Computed values

[PBEsol] Al4PAs3 (space group Amm2) (remark: doubtful): relative permittivity εr (electronic contribution, averaged over directions) = 9.219, mean phonon thermal conductivity κph at a temperature of 300 K = 44.81 W/m·K, orientation-averaged phonon thermal conductivity at 300 K for isotopically pure material = 44.81 W/m·K, directionally averaged long-wavelength refractive index = 3.036